Al1 N1 Ta1 (P4/nmm, #129)
functional: optB88-vdW
density of states within about 0.2 eV of the Fermi level: 0.379 states/eV per atom

Al4 Ir1 Lu2 Ni1 (Amm2, #38)
functional: MS-PBEl
density of states within about 0.2 eV of the Fermi level: 0.514 states/eV per atom

Ni2 P2 Y1 (P4/nmm, #129)
functional: HSE06
density of states within about 0.2 eV of the Fermi level: 0.224 states/eV per atom

In3 Sc4 Te1 (Cmmm, #65)
functional: r²SCAN
density of states within about 0.2 eV of the Fermi level: 0.679 states/eV per atom

Nb3ZnIn2 (P4/mmm), at 12 GPa
functional: LDA
remark: doubtful
density of states within about 0.2 eV of the Fermi level: 0.408 states/eV per atom

Al1 As3 Ga4 N2 (R3m, #160), under uniaxial strain of +2% in the [1-100] direction
functional: r²SCAN
density of states within about 0.2 eV of the Fermi level: 0.059 states/eV per atom
energy relative to the unstrained cell: 1.816 meV/atom
uniaxial stress, positive in tension: 1.372 GPa

C1 Mg1 Mn2 (R3m, #160)
functional: rev-vdW-DF2
density of states within about 0.2 eV of the Fermi level: 0.666 states/eV per atom
mean Fermi velocity: 2.094 10⁵ m/s
spin polarisation near the Fermi level: -24.26 %
largest spin moment on one atom: 2.164 μB

Fe1 Ge2 Sc2 Zn4 (I4/mmm, #139), constrained to the Sc2FeAl4Ge2 lattice
functional: PBEsol+SOC
density of states within about 0.2 eV of the Fermi level: 0.570 states/eV per atom
largest spin moment on one atom: 2.200 μB
largest orbital moment on one atom, in size: 0.078 μB

Mo2 N2 Si1 W1 (P4mm, #99)
functional: HSE06
density of states within about 0.2 eV of the Fermi level: 0.293 states/eV per atom

Fe1 Ni1 Se1 (P-3m1, #164)
functional: r2SCAN+D3(BJ)
density of states within about 0.2 eV of the Fermi level: 0.561 states/eV per atom
spin polarisation near the Fermi level: 4.03 %
largest spin moment on one atom: 2.944 μB

Ga2 Ir1 Ti6 (P-62m, #189)
functional: r²SCAN
density of states within about 0.2 eV of the Fermi level: 1.050 states/eV per atom

Al1 Pd8 (I4/mmm, #139)
functional: LDA
remark: doubtful
density of states within about 0.2 eV of the Fermi level: 1.070 states/eV per atom

Nb3 W2 (C2/m, #12)
functional: LDA
density of states within about 0.2 eV of the Fermi level: 0.750 states/eV per atom

Ba1 Fe1 O6 Sc2 (R-3, #148), under +2.25% shear between [0001] and [1-100]
functional: PBEsol
density of states within about 0.2 eV of the Fermi level: 0.546 states/eV per atom
spin polarisation near the Fermi level: -100 %
largest spin moment on one atom: 1.595 μB
energy relative to the unstrained cell: 0.786 meV/atom
shear stress: 0.871 GPa

Bi1 La3 Sb3 Sc1 (Amm2, #38), constrained to the La3YBiSb3 lattice
functional: GAM
density of states within about 0.2 eV of the Fermi level: 0.188 states/eV per atom

Co1 Mn1 Rh1 Si1 (F-43m, #216), (001) plane strained biaxially by -3%, remaining dimensions unchanged
functional: TM
density of states within about 0.2 eV of the Fermi level: 0.242 states/eV per atom
mean Fermi velocity: 6.391 10⁵ m/s
spin polarisation near the Fermi level: 99.79 %
largest spin moment on one atom: 3.252 μB

I1 Nd1 O1 (P4/nmm, #129)
functional: r2SCAN-L
density of states within about 0.2 eV of the Fermi level: 1.404 states/eV per atom
spin polarisation near the Fermi level: 100 %
largest spin moment on one atom: 2.822 μB

Au4 Cd3 Zr2 (C2/m, #12)
functional: vdW-DF3-opt1
density of states within about 0.2 eV of the Fermi level: 0.447 states/eV per atom

D019 WIr3
functional: HSE06
remark: doubtful
density of states within about 0.2 eV of the Fermi level: 0.361 states/eV per atom

Cu4 W1 (I4/m, #87), constrained to the WNi4 lattice
functional: r2SCAN+rVV10
density of states within about 0.2 eV of the Fermi level: 0.810 states/eV per atom

Pd2S3 (R-3m)
functional: HSE06
density of states within about 0.2 eV of the Fermi level: 0.450 states/eV per atom

La2O3-type diuranium trinitride
functional: OFR2
density of states within about 0.2 eV of the Fermi level: 0.670 states/eV per atom
spin polarisation near the Fermi level: 92.43 %
largest spin moment on one atom: 1.507 μB

Hf2Zr2Al3 (P6/mmm), +1% biaxial strain in the (0001) plane
functional: LAK
density of states within about 0.2 eV of the Fermi level: 0.409 states/eV per atom

Bi1 Ge1 Te2 Zr2 (P-4m2, #115)
functional: LDA
density of states within about 0.2 eV of the Fermi level: 0.379 states/eV per atom

Al1 B1 Ga2 P3 Sb1 (P3m1, #156), +1.5% biaxial strain parallel to (0001)
functional: PBEsol+D3(BJ)
density of states within about 0.2 eV of the Fermi level: 0.133 states/eV per atom

Cu1 W2 (P63/mmc, #194)
functional: LAK
density of states within about 0.2 eV of the Fermi level: 0.548 states/eV per atom

Ga4 Sc1 Ta2 (I4/mmm, #139), (001) plane strained biaxially by +1.5%, remaining dimensions unchanged
functional: PBEsol
density of states within about 0.2 eV of the Fermi level: 0.407 states/eV per atom
energy relative to the unstrained cell: 7.447 meV/atom
mean in-plane stress, positive in tension: 4.602 GPa

Cr1 Se4 Zr1 (P2/m, #10)
functional: LDA (VWN)
density of states within about 0.2 eV of the Fermi level: 0.443 states/eV per atom
spin polarisation near the Fermi level: 63.10 %
largest spin moment on one atom: 2.426 μB

Cu3 Se2 (R32, #155), +2.4% biaxial strain parallel to (0001)
functional: LDA
density of states within about 0.2 eV of the Fermi level: 0.730 states/eV per atom

ε-tungsten hemicarbide, +1% biaxial strain parallel to (11-20)
functional: LDA
density of states within about 0.2 eV of the Fermi level: 0.595 states/eV per atom

Fe1 Ta3 (Pm-3n, #223)
functional: AM05
density of states within about 0.2 eV of the Fermi level: 0.730 states/eV per atom

Ti6IrBi (Pm-3), at 6 GPa
functional: MGGAC
density of states within about 0.2 eV of the Fermi level: 0.933 states/eV per atom